With SOGGA, we obtain for Zr4Cu4SiGe3As4 (I-42m, #121) an energy of mixing from ZrCuGeAs and ZrCuSiAs in the P4/nmm structure of 1.551 meV/atom.